First-principles data

- gas-phase ion-pair formation e⁻ + MoMeCl2 → MoCl2⁻ + CH3⁺ + e⁻: B2GP-PLYP-D3(BJ)//ωB97X-D3(BJ) (remark: not checked against measurements) thermochemical threshold energy at 0 K 9.89 eV
- 6-atom tungsten cluster on an unsupported MoS2 monolayer with one out of 16 upper-layer S atoms missing, lowest form found, unreacted with the surface: HSE06+D3(BJ)//r2SCAN+rVV10 (remark: the same calculation in r2SCAN+rVV10 missed its lab check) binding energy per atom against free atoms (positive if bound) 5.52 eV
- gas-phase protolysis Ru(C2H5)Cp(CO)2 + N2H4 → Ru(NH2NH)(C2H5)(CO)2 + CpH: PW6B95-D3(BJ)//ωB97X-D3(BJ) (remark: the same calculation in ωB97M-V missed its lab check on activation energies; the saddle lies below the separated products; part of the path wasn't followed, so the barrier may be higher) activation enthalpy at 298 K (from separated reactants, singlet path) 106.4 kJ/mol
- O vacancy in the near-interface region of amorphous Al2O3 on (001)-oriented bixbyite In2O3, 0.0 Å into the bixbyite In2O3 from interface 1, at a site bonded to 1 Al + 2 In: DFT (r2SCAN) (remark: one site in one model; not converged with the cell's size; the same calculation in HSE06 missed its lab check) transition level above valence band of bixbyite In2O3 (+2/0) 1.48 eV